## tetragonal tungstic oxide (P4/ncc, tetragonal), (100) facet, 5.3 Å film
DFT (r2SCAN) results
ionization energy: 8.77 eV